DFT results

Formula & Space group & System & Method & Mean distance to the closest neighbouring atom [Å] & Distance between the top and bottom atomic planes of the slab [Å] & Separation of the closest pair of atoms [Å] \\
\hline
InGa2P3 & P63mc & (10-10) surface, 3.4 Å film & DFT-r2SCAN & 2.319 & 2.175 & 2.282 \\
SiC & P63/mmc & (10-10) surface, 7.5 Å film & DFT-PBE & 1.997 & 6.440 & 1.972 \\